Simulation summary

r2SCAN gives a Sn-for-As substitution (next to 4 In) in In₅AlP₄As₂ [P3m1] (on 1 of 8 sublattice sites) (remark: doubtful: the moment doesn't fit the electron count, so bands are partly filled on this k-mesh) a total spin moment per cell of 0.556 μB and a maximum local spin moment of 0.136 μB. LAK gives a neutral Nb-on-Al antisite defect (next to 8 Al and 4 Ti) in Ti₄Nb₃Al₉ [P4/mmm] (32 atoms/cell) a density of states within about 0.4 eV of the Fermi energy of 0.542 states/eV per atom.